First-principles data

Compound; Space group; Case; Functional; Remark; Result
4H-SiC; -; native C interstitial, 4H polytype, charge +1, spin 1/2, about C1 symmetry, nucleus: C with 4 Si at 1.84 to 1.89 Å, 2.79 Å from the atom with the most spin; PBEsol on HSE06 geometries; -; "isotropic ¹³C hyperfine coupling a 19.3 MHz; axial ¹³C hyperfine coupling b (A∥ = a + 2b) 3.78 MHz; net spin on the atom (in its Voronoi cell) 0.038 electrons"
C; Fd-3m; interstitial C next to interstitial C, charge +1, spin 1/2, about C2h symmetry, nucleus: C with 4 C at 1.51 to 1.55 Å, 2.13 Å from the atom with the most spin, mean of 4 alike; HSE06; -; "isotropic ¹³C hyperfine coupling a 32.0 MHz; axial ¹³C hyperfine coupling b (A∥ = a + 2b) 4.13 MHz; net spin on the atom (in its Voronoi cell) 0.030 electrons; net s spin on the atom (in its PAW sphere) 0.005 electrons; net p spin on the atom (in its PAW sphere) 0.019 electrons"
β-Si3N4; -; O-C pair (O_N–C_Si), charge -2, spin 1/2, on the N site with 3 Si at a mean 1.74 Å, about C1 symmetry, nucleus: C with 2 N at 1.45 to 1.46 Å and 1 Si at 1.95 Å, part of the defect and with the most spin; r2SCAN on HSE06 geometries; in a test radical the isotropic part was over 25% off the all-electron value; "isotropic ¹³C hyperfine coupling a 239 MHz; axial ¹³C hyperfine coupling b (A∥ = a + 2b) 80.3 MHz"
α-quartz SiO2; No. 154; C-B pair (C_Si–B_Si), charge 0, spin 1/2, about C1 symmetry, nucleus: C with 3 O at 1.20 to 1.34 Å, part of the defect, 2.6 Å from the atom with the most spin; HSE06; -; "isotropic ¹³C hyperfine coupling a -0.18 MHz; axial ¹³C hyperfine coupling b (A∥ = a + 2b) 0.97 MHz; net spin on the atom (in its Voronoi cell) 0.000 electrons"
sinoite (Si2N2O); -; vacancy-C pair (v_O–C_N), charge 0, spin 1/2, about C1 symmetry, nucleus: C with 3 Si at 1.81 to 1.84 Å, part of the defect and with the most spin; r2SCAN on HSE06 geometries; in a test radical the isotropic part was over 25% off the all-electron value; "isotropic ¹³C hyperfine coupling a 107 MHz; axial ¹³C hyperfine coupling b (A∥ = a + 2b) 65.9 MHz"
w-AlN; -; C-for-Al substitution, charge 0, spin 1/2, about Cs symmetry, nucleus: C with 3 N at 1.48 to 1.49 Å, part of the defect and with the most spin; PBEsol on HSE06 geometries; -; "isotropic ¹³C hyperfine coupling a 74.9 MHz; axial ¹³C hyperfine coupling b (A∥ = a + 2b) 66.0 MHz; net spin on the atom (in its Voronoi cell) 0.558 electrons"